acetic acid attack in water that cleaves the Si–O bond of a Si(OH)$_3$-OSi(OH)$_3$ cluster used to model SiO$_2$, 3 extra explicit H2O, [etchant] = 1 M, associative pathway | PBE0-D3(BJ)/SMD//B3LYP-D4 (remark: this method missed its lab check) | Gibbs energy barrier at 25 °C (largest rise from the reactants or any minimum reached first) 73.2 kJ/mol | log10 of the Eyring rate per bond in s⁻¹ (25 °C, 1 mol/L of etchant) 0.0
Si–O scission in Si(OH)$_3$-OH by HF(aq), 1 further explicit water, etchant at 1 mol/L, an alternative to the lowest path found, associative path | r²SCAN-D4/SMD//B3LYP-D4 (remark: this method missed its lab check) | Gibbs energy barrier at 25 °C (largest rise from the reactants or any minimum reached first) 71.9 kJ/mol
acid-promoted hydrolysis of the Ti–N linkage in Ti(OH)$_3$-NHTi(OH)$_3$, a molecular model of surface-oxidised titanium nitride, by H$_3$O⁺ in the aqueous phase, 3 extra explicit H2O, [etchant] = 1 M, hydrolysis pathway | ωB97M-V/SMD//B3LYP-D4 (remark: this method missed its lab check; the metal has fewer neighbors than in many solids, so may react far more easily than its film; the metal may hold too few waters; ωB97M-V's barriers on metals are below measured ones; forms with a further bridge, which can be much lower, were left out) | Gibbs energy barrier at 25 °C (largest rise from the reactants or any minimum reached first) 24.3 kJ/mol | log10 of the Eyring rate per bond in s⁻¹ (25 °C, 1 mol/L of etchant) 8.5
peracetic acid (PAA) oxidation of the Si–Si bond of the Si model cluster SiH(SiH$_3$)F–SiH$_3$ in aqueous solution, 3 more waters included explicitly, 1 mol dm⁻³ etchant, oxidation proceeds stepwise | r²SCAN-D4/SMD//B3LYP-D4 (remark: this method missed its lab check) | Gibbs energy barrier at 25 °C (largest rise from the reactants or any minimum reached first) 32.6 kJ/mol | log10 of the Eyring rate per bond in s⁻¹ (25 °C, 1 mol/L of etchant) 7.1
oxidation of the Si–Si bond in the silicon cluster model Si(OH)$_3$-SiH$_3$ by HO$_2$⁻ in aqueous solution, 1 further explicit water, etchant at 1 mol/L, multistep oxidation | ωB97M-V/C-PCM//B3LYP-D4 (remark: this method missed its lab check; with so few waters the separated reactants lie too high, so the etchant seems too reactive) | Gibbs energy barrier at 25 °C (largest rise from the reactants or any minimum reached first) 25.8 kJ/mol | log10 of the Eyring rate per bond in s⁻¹ (25 °C, 1 mol/L of etchant) 8.3
tin silicate model compound Si(OH)$_3$-OSn(OH)$_3$ undergoing Si–O cleavage by H$_3$PO$_4$ in aqueous medium, 3 extra explicit H2O, [etchant] = 1 M, associative pathway | ωB97M-V/C-PCM//B3LYP-D4 (remark: this method missed its lab check; the metal has fewer neighbors than in many solids, so may react far more easily than its film; the metal may hold too few waters; forms with a further bridge, which can be much lower, were left out) | Gibbs energy barrier at 25 °C (largest rise from the reactants or any minimum reached first) 52.0 kJ/mol | log10 of the Eyring rate per bond in s⁻¹ (25 °C, 1 mol/L of etchant) 3.7
Ge-Si bond breaking by F⁻(aq) in SiGe modeled as a GeHF$_2$-SiH$_3$ cluster, microsolvated by 3 extra waters, 1 mol/L etchant, associative route, not the most favorable path found | ωB97M-V/SMD//B3LYP-D4 (remark: this method missed its lab check; rough, as a constrained structure stands in for a saddle; ωB97M-V's barriers for Ge and SiGe are far above those from measured etch rates) | Gibbs energy barrier at 25 °C (largest rise from the reactants or any minimum reached first) 150.4 kJ/mol
aqueous cleavage of the Si-C bond of Si(OH)3-CH2SiH3 (a cluster model of SiC or SiCO) by two HF, 3 more waters included explicitly, 1 mol dm⁻³ etchant with its components already associated, proceeds associatively | r²SCAN-D4/SMD//B3LYP-D4 (remark: this method missed its lab check) | Gibbs energy barrier at 25 °C (largest rise from the reactants or any minimum reached first) 147.3 kJ/mol | log10 of the Eyring rate per bond in s⁻¹ (25 °C, 1 mol/L of preassociated etchant) -13.0